DFT results

Within DFT (r2SCAN), AsGdNaRu3Si2 (space group P4/nmm) is found to have a density of 7.24 g/cm³, an energy above competing phases of 28 meV/atom, a cohesive energy of 5.30 eV/atom and a states at Fermi level of 0.39 per eV per atom.

Within DFT (r2SCAN), LuN3O2P2 (space group P2_1/c) is found to have a density of 5.41 g/cm³, an energy above competing phases of 56 meV/atom and a cohesive energy of 5.69 eV/atom.

IrOTi3 (space group Cmcm) was studied in DFT (r2SCAN), where its density equals 8.71 g/cm³, its energy above competing phases equals 0 meV/atom, its cohesive energy equals 6.39 eV/atom and its states at Fermi level equals 0.66 per eV per atom.

Fe5H9O49PbS12 (space group P1) was studied in r²SCAN+U+rVV10, where its density equals 3.05 g/cm³ and its energy above competing phases equals 12 meV/atom.

Within r²SCAN+U, Al2AsMo2O12 (space group C2/c) is found to have a density of 3.23 g/cm³ and an energy above competing phases of 92 meV/atom.

BeF4LuO4PZn (space group I-4m2) was studied in DFT (r2SCAN), where its density equals 5.34 g/cm³, its energy above competing phases equals 59 meV/atom and its cohesive energy equals 5.43 eV/atom.

Within r²SCAN+U, cubic pyrochlore Ca2O7Os2 is found to have a density of 7.05 g/cm³ and an energy above competing phases of 15 meV/atom.

Within r²SCAN+rVV10, As2Be2Ca (space group I4/mmm) is found to have a density of 4.02 g/cm³, an energy above competing phases of 83 meV/atom and a cohesive energy of 3.91 eV/atom.

Within r²SCAN+rVV10, HfO6Pb2 (space group Pbcn) is found to have a density of 9.74 g/cm³, an energy above competing phases of 19 meV/atom and a cohesive energy of 5.29 eV/atom.

Within DFT (r2SCAN), CaHf2MgO6 (space group Pmc2_1) is found to have a density of 7.17 g/cm³ and a cohesive energy of 6.85 eV/atom.

tetragonal perovskite TiSnO3 (space group P4mm) was studied in DFT (r2SCAN), where its density equals 5.37 g/cm³, its energy above competing phases equals 94 meV/atom and its cohesive energy equals 5.76 eV/atom.

Experiment gives Cl3CsSn (monoclinic, P21/c) a density of 3.45 g/cm³ (single crystal, directly measured density). Cl3CsSn (space group Pna2_1) was studied in r²SCAN+rVV10, where its density equals 3.54 g/cm³ and its cohesive energy equals 3.35 eV/atom.

Si3O6S (space group P21) was studied in DFT (r2SCAN), where its density equals 2.30 g/cm³, its energy above competing phases equals 15 meV/atom and its cohesive energy equals 6.10 eV/atom.

Within DFT (r2SCAN), AlSe3Y4 (space group Pm-3m) is found to have a density of 5.19 g/cm³, an energy above competing phases of 18 meV/atom, a cohesive energy of 5.09 eV/atom and a states at Fermi level of 0.30 per eV per atom.

Within r²SCAN+U, Mg3IrW4O16 (space group P2/c) is found to have a density of 7.94 g/cm³.

Within DFT (r2SCAN), LiRu9 (space group P-3m1) is found to have a density of 11.06 g/cm³, an energy above competing phases of 21 meV/atom, a cohesive energy of 5.80 eV/atom and a states at Fermi level of 0.75 per eV per atom.